DFT results

We ran r2SCAN on AgCuAl4 in P3m1 (remark: doubtful) and found that its density of states within about 0.2 eV of the Fermi level is 0.334 states/eV per atom.
We ran HSE06 on Pd2MnTe4 in I4_1/amd and found that its density of states within about 0.4 eV of the Fermi level is 0.487 states/eV per atom, its spin polarisation near the Fermi level is -10.52 % and its largest spin moment on one atom is 4.075 μB.